First-principles data

DFT (r2SCAN) gives interstitial Cu in YMg4Pd [Pmma] a binding energy (BE) of one additional Cu atom of -0.40 eV, a ΔV_rel(Cu_i) of 8.5 Å3 and a change in total magnetic moment of the cell on adding one Cu atom of 0.00 μB. DFT (r2SCAN) gives a Cu interstitial defect in Pt5Te4 [P21/c] a binding energy (BE) of one additional Cu atom of -0.87 eV, a ΔV_rel(Cu_i) of 9.0 Å3 and a change in total magnetic moment of the cell on adding one Cu atom of 0.00 μB. DFT (r2SCAN) gives a Cu interstitial defect in scheelite-type O4VY [I41/a] a binding energy (BE) of one additional Cu atom of -2.98 eV, a ΔV_rel(Cu_i) of 10.0 Å3 and a change in total magnetic moment of the cell on adding one Cu atom of 1 μB. DFT (r2SCAN) gives a Cu interstitial defect in B2LaNi8Sr [P6/mmm] (remark: with the framework broken) a binding energy (BE) of one additional Cu atom of -1.91 eV. DFT (r2SCAN) gives interstitial Cu in Nb3Ge2 [P4/mbm] a binding energy (BE) of one additional Cu atom of -1.66 eV, a ΔV_rel(Cu_i) of 11.8 Å3 and a change in total magnetic moment of the cell on adding one Cu atom of 0.00 μB. r2SCAN+rVV10 gives a Cu interstitial defect in As3Mg2PSn2 [C2] (remark: may include the filling of a band) a binding energy (BE) of one additional Cu atom of -1.65 eV. DFT (r2SCAN) predicts that a Cu interstitial defect in AsTi [P63/mmc] has a binding energy (BE) of one additional Cu atom of -0.85 eV, a ΔV_rel(Cu_i) of 9.8 Å3 and a change in total magnetic moment of the cell on adding one Cu atom of 0.00 μB. DFT (r2SCAN) gives a Cu interstitial defect in O6Rh2W [P42/mnm] a binding energy (BE) of one additional Cu atom of -2.33 eV, a ΔV_rel(Cu_i) of 10.0 Å3 and a change in total magnetic moment of the cell on adding one Cu atom of 0.00 μB. DFT (r2SCAN) gives a Cu interstitial defect in BeGe2N4Zn [I-4] (remark: with the framework broken) a binding energy (BE) of one additional Cu atom of -5.46 eV. DFT (r2SCAN) predicts that interstitial Cu in AlHf4N3 [P63/mmc] has a binding energy (BE) of one additional Cu atom of 0.02 eV, a ΔV_rel(Cu_i) of 5.6 Å3 and a change in total magnetic moment of the cell on adding one Cu atom of 0.00 μB. DFT (r2SCAN) gives a Cu interstitial defect in C3NZr4 [R-3m] a binding energy (BE) of one additional Cu atom of -5.14 eV, a ΔV_rel(Cu_i) of 14.6 Å3 and a change in total magnetic moment of the cell on adding one Cu atom of 0.00 μB. DFT (r2SCAN) gives interstitial Cu in Ni13Pd2 [P-1] (remark: with the framework broken) a binding energy (BE) of one additional Cu atom of -1.13 eV. DFT (r2SCAN) gives a Cu interstitial defect in Fe2P2Rb [I4/mmm] (remark: may include the filling of a band) a binding energy (BE) of one additional Cu atom of -1.26 eV. DFT (r2SCAN) predicts that a Cu interstitial defect in CaGd4O7 [P-1] has a binding energy (BE) of one additional Cu atom of -3.75 eV, a ΔV_rel(Cu_i) of 8.8 Å3 and a change in total magnetic moment of the cell on adding one Cu atom of 1 μB. DFT (r2SCAN) predicts that a Cu interstitial defect in C2Zr3 [R-3m] has a binding energy (BE) of one additional Cu atom of -1.06 eV, a ΔV_rel(Cu_i) of 14.7 Å3 and a change in total magnetic moment of the cell on adding one Cu atom of 0.00 μB. DFT (r2SCAN) predicts that a Cu interstitial defect in B8GaNi9 [Cmcm] (remark: with one B atom pushed out of its site, with the framework broken) has a binding energy (BE) of one additional Cu atom of -2.17 eV. DFT-PBEsol predicts that a Cu interstitial defect in GeNSc2 [P63/mmc] has a binding energy (BE) of one additional Cu atom of -0.57 eV, a ΔV_rel(Cu_i) of 10.5 Å3 and a change in total magnetic moment of the cell on adding one Cu atom of 0.00 μB. DFT (r2SCAN) gives a Cu interstitial defect in bixbyite In2O3 (remark: may include the filling of a band) a binding energy (BE) of one additional Cu atom of -2.75 eV. DFT (r2SCAN) predicts that a Cu interstitial defect in ordered Zr0.75Ti0.25N [R-3m] has a binding energy (BE) of one additional Cu atom of -5.44 eV, a ΔV_rel(Cu_i) of 17.1 Å3 and a change in total magnetic moment of the cell on adding one Cu atom of 0.00 μB. DFT (r2SCAN) gives interstitial Cu in Cu4Ge [I4/m] a binding energy (BE) of one additional Cu atom of -2.23 eV, a ΔV_rel(Cu_i) of 21.3 Å3 and a change in total magnetic moment of the cell on adding one Cu atom of 0.00 μB. DFT (r2SCAN) gives interstitial Cu in CuGe12P3Si16 [P1] (remark: with the framework broken) a binding energy (BE) of one additional Cu atom of -0.94 eV. r2SCAN+rVV10 predicts that a Cu interstitial defect in AgIn3P2Te2 [P-4m2] (remark: with one Ag atom pushed out of its site, may include the filling of a band, with the framework broken) has a binding energy (BE) of one additional Cu atom of -1.29 eV. DFT (r2SCAN) gives a Cu interstitial defect in N3ScW [R3c] (remark: may include the filling of a band) a binding energy (BE) of one additional Cu atom of -2.57 eV. DFT (r2SCAN) predicts that interstitial Cu in YSc3O6 [Ia-3] has a binding energy (BE) of one additional Cu atom of -4.51 eV, a ΔV_rel(Cu_i) of 9.2 Å3 and a change in total magnetic moment of the cell on adding one Cu atom of 0.00 μB. DFT (r2SCAN) gives interstitial Cu in LiTaO2 [P63/mmc] (remark: may include the filling of a band) a binding energy (BE) of one additional Cu atom of -6.95 eV. DFT (r2SCAN) gives a Cu interstitial defect in pseudowollastonite-type O3SiSr a binding energy (BE) of one additional Cu atom of -3.59 eV, a ΔV_rel(Cu_i) of 6.9 Å3 and a change in total magnetic moment of the cell on adding one Cu atom of 1 μB. DFT (r2SCAN) predicts that interstitial Cu in GdGaO3 [Pnma] (remark: with the framework broken) has a binding energy (BE) of one additional Cu atom of -5.73 eV. DFT (r2SCAN) predicts that a Cu interstitial defect in Ca3Ga2Sn2 [Immm] has a binding energy (BE) of one additional Cu atom of -0.54 eV, a ΔV_rel(Cu_i) of 7.7 Å3 and a change in total magnetic moment of the cell on adding one Cu atom of 0.00 μB. r2SCAN+rVV10 gives interstitial Cu in Cd4SeS3 [Pmn21] (remark: may include the filling of a band) a binding energy (BE) of one additional Cu atom of -1.96 eV. r2SCAN+rVV10 predicts that a Cu interstitial defect in BeHg3Te4 [P-43m] (remark: may include the filling of a band) has a binding energy (BE) of one additional Cu atom of -1.52 eV. DFT (r2SCAN) gives a Cu interstitial defect in Al4Si [I4/m] (remark: sensitive to the k-mesh, with the framework broken) a binding energy (BE) of one additional Cu atom of -1.28 eV. DFT (r2SCAN) predicts that interstitial Cu in HgZn3O4 [Pmn21] (remark: may include the filling of a band, with the framework broken) has a binding energy (BE) of one additional Cu atom of -1.08 eV.